Relaxed structures from a DFT study of C on B's site next to a vacancy of N in BN (P63/mmc); at the measured lattice

They can include metastable forms, forms that only their symmetry keeps from distorting, and reference structures, such as a clean host or a free molecule. Many lattices were held, and may come from another functional. Learned potentials proposed many of the starting structures, and made any amorphous part.

A supercell with the defect (83 B, 1 C and 83 N atoms, charge -2), relaxed in r2SCAN:
167
Lattice="-8.764 6.5056 -6.661 -8.764 6.5056 6.661 8.764 6.5056 -6.661" pbc="T T T"
C -0.145 11.916 -11.679
N -1.043 13.538 -11.645
N -2.768 11.404 -10.625
B -2.524 11.549 -9.017
N -1.246 12.289 -8.605
N -2.503 10.096 -8.487
B -0.021 11.574 -8.495
N -3.775 12.297 -8.491
B -1.253 13.703 -8.48
B -3.738 9.398 -8.386
B -1.267 9.399 -8.401
B 1.237 9.401 -8.362
N -5.007 10.118 -8.388
N -0.003 10.116 -8.417
B -4.996 11.575 -8.387
B -3.761 13.714 -8.401
N -2.506 14.449 -8.42
B -6.251 9.399 -8.346
B 3.748 9.397 -8.322
N 2.5 10.117 -8.34
N -6.268 12.288 -8.298
B -6.263 13.732 -8.294
N -5.016 14.455 -8.3
B -5.013 15.895 -8.304
N -6.265 16.623 -8.303
N 1.24 5.047 -5.039
N 3.725 5.015 -4.96
N -6.272 5.15 -5.03
N -3.763 5.109 -5.009
N -1.259 5.078 -5.014
B -5.017 5.847 -5.019
B -2.506 5.817 -5.009
B 0.001 5.786 -5.02
B 2.505 5.755 -5.008
B -7.524 5.927 -5.039
N 0.021 7.233 -5.006
N 2.538 7.201 -4.97
N -4.964 7.298 -5.016
N -2.481 7.265 -5.005
N -7.407 7.356 -5.037
B 1.288 7.936 -4.994
B -8.697 7.952 -5.013
B -3.725 8.008 -5.014
B -1.227 7.973 -5.011
B -6.196 8.052 -5.023
N 3.807 9.337 -4.981
N -8.73 9.419 -5.005
N -1.233 9.418 -5.014
N 1.28 9.382 -5.001
N -6.223 9.493 -5.012
N -3.736 9.459 -5.014
B -9.99 10.096 -4.987
B 0.024 10.121 -5.019
B 2.547 10.077 -5.003
B -7.498 10.177 -5.006
B -4.986 10.207 -5.016
B -2.485 10.164 -5.025
N -10.009 11.566 -4.98
N -7.519 11.633 -4.998
N -2.504 11.608 -5.018
N 0.006 11.565 -5.029
N -5.014 11.653 -5.011
B -8.78 12.346 -4.984
B -1.249 12.307 -5.035
B -6.282 12.382 -5.003
B -3.758 12.352 -5.024
N -8.801 13.805 -4.967
N -6.309 13.838 -4.995
N -3.78 13.796 -5.017
N -1.267 13.753 -5.032
B -5.045 14.534 -5.01
B -2.522 14.494 -5.027
B -7.582 14.6 -4.977
N -5.056 15.977 -5.01
N -7.623 16.066 -4.981
B -6.332 16.726 -5.01
B 6.411 7.733 -4.908
B 3.83 7.883 -4.927
B -10.061 14.524 -4.898
B -8.967 16.879 -4.904
N 5.073 7.125 -4.803
N -10.113 15.964 -4.764
B 4.974 5.679 -4.569
B -11.392 16.608 -4.537
B 0.001 2.888 -1.657
N -3.759 3.612 -1.655
N -1.254 3.612 -1.654
N 1.251 3.612 -1.666
B -6.271 5.06 -1.685
B -3.761 5.058 -1.655
N -7.513 5.781 -1.706
N -5.01 5.781 -1.663
B -7.516 7.221 -1.706
B -5.011 7.226 -1.66
N -8.763 7.945 -1.709
N -6.259 7.95 -1.67
B -11.27 9.377 -1.698
B -8.767 9.382 -1.682
B -6.261 9.392 -1.659
N -12.523 10.111 -1.66
N -10.017 10.111 -1.676
N -7.513 10.114 -1.66
B -10.019 11.554 -1.654
B -7.515 11.559 -1.651
N -13.774 12.282 -1.65
N -1.256 12.288 -1.659
B -13.77 13.73 -1.651
B -6.266 13.733 -1.651
N -15.023 14.454 -1.673
N -7.516 14.453 -1.659
B -2.507 2.889 -1.649
B -1.255 5.058 -1.645
B 1.253 5.059 -1.643
N -2.507 5.781 -1.648
N -0.005 5.782 -1.639
B -2.507 7.228 -1.639
B -0.004 7.228 -1.629
N -3.757 7.951 -1.644
N -1.256 7.951 -1.632
N 1.244 7.951 -1.628
B -3.756 9.397 -1.635
B -1.254 9.399 -1.626
B 1.246 9.397 -1.629
N -5.009 10.119 -1.644
N -2.507 10.12 -1.631
N -0.005 10.119 -1.638
B -15.029 11.563 -1.648
B -12.522 11.555 -1.649
B -5.009 11.564 -1.638
B -2.503 11.567 -1.638
B -0.003 11.567 -1.621
N -11.27 12.277 -1.642
N -8.766 12.28 -1.645
N -6.263 12.285 -1.645
N -3.758 12.288 -1.639
B -11.269 13.727 -1.64
B -8.77 13.73 -1.647
B -3.759 13.733 -1.642
B -1.253 13.73 -1.643
N -12.521 14.447 -1.639
N -10.017 14.446 -1.638
N -5.011 14.455 -1.65
N -2.507 14.456 -1.649
N -6.243 5.02 1.641
B -4.988 5.73 1.645
B -7.501 5.76 1.628
N -7.525 7.206 1.621
N -5.022 7.18 1.628
B -8.776 7.949 1.621
B -6.274 7.915 1.621
N -11.294 9.434 1.643
N -8.789 9.397 1.624
N -6.299 9.361 1.619
B -10.036 10.138 1.636
B -7.534 10.106 1.618
B -12.554 10.17 1.647
N -2.425 2.772 1.69
B -3.684 3.524 1.684
N -3.726 5 1.669
B -2.498 5.772 1.689
N -2.523 7.224 1.719
B -3.784 7.925 1.68
N -3.821 9.354 1.739
B -5.054 10.081 1.696
N -7.513 5.782 4.995
B -7.511 7.226 5.001
N -8.765 7.95 4.997
